Simulation summary

r2SCAN predicts that the lithium-tin pair (LiGa–SnGa) in gallium(III) nitride (charge -1, Cs symmetry, local vibrational mode: the highest of 9, mostly of atoms other than the defect's Li) (remark: may lie within the host's longitudinal optical band) has a proportion of the vibrational mode's kinetic energy carried by an N neighbour 2.00 Å away from the Li of the defect (greater share of 2 such neighbours) of 0.29, a fraction of the mode's kinetic energy on an N atom 2.00 Å from the defect's Li (smaller fraction of 2 such atoms) of 0.26 and a fraction of the mode's kinetic energy on one N atom 2.03 Å from the defect Li atom of 0.16.